r2SCAN meta-GGA run on monoclinic hafnia in P21/c, O interstitial adjacent to substitutional W on the Hf site, most stable geometry for each charge state (remark: not checked against measurements) finished: (0/−1) acceptor level above the valence band = 2.71 eV, pressure dependence of the (0/-1) level above EV, d(ET − EV)/dP = 10 meV/GPa, pressure dependence of the (0/-1) level depth below EC, d(EC − ET)/dP = -5 meV/GPa
r2SCAN with HSE06 band edges + a hydrogenic model with r2SCAN's band mass run on 3C-silicon carbide in F-43m, substitutional P on the C site (remark: this method missed its lab check) finished: (+1/0) donor level above the valence band = 2.19 eV, (+1/0) donor level below the conduction band = 0.04 eV [lab value: SiC (6H, P63mc): defect level below the conduction band = 80 meV, or 0.08 eV (for P, donor, shallowest level), defect level below the conduction band = 70 meV (for P, donor, one of two levels)]